First-principles data

We ran LDA on RbScZnBr6 (P312) (remark: doubtful: it relaxed to a cell whose proportions differ from the given one's by over 8%) and found that its volume is 29.4 Å³ per atom.